First-principles data

[DFT (PBEsol)] Nb₁₄WMn (P4/mmm), neutral Mn-on-Nb antisite (site 4 of 5), supercell of 32 atoms: electronic density of states near the Fermi level (within about 0.4 eV) = 1.137 states/eV per atom
[DFT (PBEsol)] Zr₆BiSb (Pm3̄), Sn-for-Sb substitution, 1 of 8 replaced: electronic density of states near the Fermi level (within about 0.4 eV) = 1.314 states/eV per atom
[r2SCAN+rVV10] MnFeSe2F2 (Pm): electronic density of states near the Fermi level (within about 0.4 eV) = 0.464 states/eV per atom, spin polarization near EF = -7.08 %, largest local magnetic moment (spin contribution) = 4.104 Bohr magnetons
[BEEF-vdW] FeZn13 (C2/m): electronic density of states near the Fermi level (within about 0.4 eV) = 0.288 states/eV per atom
[v2-sregTM] Ti₂Mo₂CN₃ (P3m1), Sn-for-Ti substitution (next to 3 C and 3 N), 1 of 8 replaced (remark: doubtful: the cells may differ in a second way, such as a distortion that only some of them made, so their differences needn't come from the stated change): electronic density of states near the Fermi level (within about 0.4 eV) = 0.416 states/eV per atom, spin polarization near EF = 1.84 %, total spin moment ms of the cell = 1.045 Bohr magnetons
[DFT (PBEsol)] Ba₂CaFeO₆ (Fm3̄m), neutral vacancy on the Ba sublattice, supercell of 30 atoms: electronic density of states near the Fermi level (within about 0.4 eV) = 0.546 states/eV per atom, spin polarization near EF = -57.25 %, total spin moment ms of the cell = 14 Bohr magnetons, largest local magnetic moment (spin contribution) = 2.189 Bohr magnetons
[optPBE-vdW] TaRuPd₂ (P4/mmm), Ni-for-Ru substitution, 1 of 8 replaced: electronic density of states near the Fermi level (within about 0.4 eV) = 0.580 states/eV per atom
[r2SCAN meta-GGA] SnSi3 (P3m1): electronic density of states near the Fermi level (within about 0.4 eV) = 0.069 states/eV per atom
[HSE06 hybrid DFT] Ba₃Ir₄Ge₁₆ (Fmmm): electronic density of states near the Fermi level (within about 0.4 eV) = 0.369 states/eV per atom
[HSE06 hybrid DFT] Ca₅Ir₃S₁₂ (P6̄2m): electronic density of states near the Fermi level (within about 0.4 eV) = 0.402 states/eV per atom
[OFR2] NbAu₂ (I4/mmm): electronic density of states near the Fermi level (within about 0.4 eV) = 0.693 states/eV per atom
[DFT (PBEsol)] Nb₂VC₂ (P4/mbm): electronic density of states near the Fermi level (within about 0.4 eV) = 0.462 states/eV per atom, G_VRH = 170.7 GPa, modulus of elasticity (Hill average) = 428.8 GPa, c11 = 510.8 GPa, c12 = 175.0 GPa, c13 = 188.4 GPa
[HSEsol] Ta₅Ti₂C₇ (R3̄m): electronic density of states near the Fermi level (within about 0.4 eV) = 0.231 states/eV per atom
[HSE06 hybrid DFT] HfSb (P2₁3): electronic density of states near the Fermi level (within about 0.4 eV) = 0.324 states/eV per atom, G_VRH = 63.86 GPa, modulus of elasticity (Hill average) = 162.8 GPa, c11 = 234.9 GPa, c12 = 62.89 GPa, c44 = 52.24 GPa
[vdW-DF2] CaPtPb2O6 (Cmmm), neutral H interstitial, 30-atom cell: electronic density of states near the Fermi level (within about 0.4 eV) = 0.107 states/eV per atom
[HSE06 hybrid DFT] Pt₂Zn₃Sn₂ (P6₃/mmc), neutral interstitial Zn, supercell of 42 atoms: electronic density of states near the Fermi level (within about 0.4 eV) = 0.209 states/eV per atom
[r2SCAN meta-GGA] ordered Ta₀.₆Nb₀.₄ (I4/mmm), Sc-for-Ta substitution (next to 4 Nb and 4 Ta), 1 of 15 replaced: electronic density of states near the Fermi level (within about 0.4 eV) = 1.319 states/eV per atom
[r2SCAN+SOC] BaSrPt₂Ga₂ (P3̄m1), La-for-Ba substitution, 1 of 4 replaced: electronic density of states near the Fermi level (within about 0.4 eV) = 0.639 states/eV per atom
[DFT (PBEsol)] Hf₃NbN₄ (R3̄m) (remark: doubtful): electronic density of states near the Fermi level (within about 0.4 eV) = 0.335 states/eV per atom
[r2SCAN meta-GGA] Fe₄Al₃Ge (P4/mmm), Pb-for-Al substitution (site 2 of 2), 1 of 12 replaced (remark: doubtful: it relaxed to a cell whose proportions differ from the given one's by over 8%): electronic density of states near the Fermi level (within about 0.4 eV) = 0.651 states/eV per atom, spin polarization near EF = -35.68 %, total spin moment ms of the cell = 19.52 Bohr magnetons, largest local magnetic moment (spin contribution) = 2.631 Bohr magnetons
[HSEsol] LaZr₂Ga₂ (I4/mmm): electronic density of states near the Fermi level (within about 0.4 eV) = 0.910 states/eV per atom
[HISS] Mg₅GaSn (P4/mmm), Al-for-Ga substitution, 1 of 8 replaced (remark: doubtful): electronic density of states near the Fermi level (within about 0.4 eV) = 0.220 states/eV per atom
[DFT (PBEsol)] Pd₈AuSn₆ (R3̄), Zn-for-Pd substitution (12-fold site), 1 of 16 replaced: electronic density of states near the Fermi level (within about 0.4 eV) = 0.352 states/eV per atom
[optB88-vdW] Co₃Ru₃Ge₂Si (P6̄2m): electronic density of states near the Fermi level (within about 0.4 eV) = 1.159 states/eV per atom, spin polarization near EF = -44.46 %, largest local magnetic moment (spin contribution) = 1.386 Bohr magnetons
[HSE06 hybrid DFT] HfZrTaS₆, 2D sheet: electronic density of states near the Fermi level (within about 0.4 eV) = 0.245 states/eV per atom
[r2SCAN meta-GGA] ScTiCu₄Al₂ (Fddd), Hf-for-Sc substitution, 1 of 4 replaced: electronic density of states near the Fermi level (within about 0.4 eV) = 0.317 states/eV per atom
[OFR2] Mg₁₅Si (P6̄m2), neutral vacancy on the Mg sublattice (site 4 of 5), supercell of 48 atoms: electronic density of states near the Fermi level (within about 0.4 eV) = 0.397 states/eV per atom
[optB88-vdW] ScPtGe (Pnma), neutral Pt-on-Ge antisite, 24-atom cell: electronic density of states near the Fermi level (within about 0.4 eV) = 0.502 states/eV per atom
[r2SCAN meta-GGA] Ca₂BiO₄ (I4₁/amd), Mo-for-Bi substitution, 1 of 4 replaced (remark: doubtful): electronic density of states near the Fermi level (within about 0.4 eV) = 0.148 states/eV per atom, total spin moment ms of the cell = 1 Bohr magnetons
[DFT (PBEsol)] Co4Ga (I4/m): electronic density of states near the Fermi level (within about 0.4 eV) = 1.252 states/eV per atom, spin polarization near EF = -56.20 %, largest local magnetic moment (spin contribution) = 1.322 Bohr magnetons
[SOGGA] CaCu12 (C2/m), neutral Cu vacancy (site 2 of 3), 26-atom cell: electronic density of states near the Fermi level (within about 0.4 eV) = 0.315 states/eV per atom
[DFT (PBEsol)] TiNb2V3N6 (P1), neutral V vacancy (site 3 of 3), 36-atom cell: electronic density of states near the Fermi level (within about 0.4 eV) = 0.534 states/eV per atom, spin polarization near EF = 0.57 %, total spin moment ms of the cell = 0.528 Bohr magnetons, largest local magnetic moment (spin contribution) = 0.251 Bohr magnetons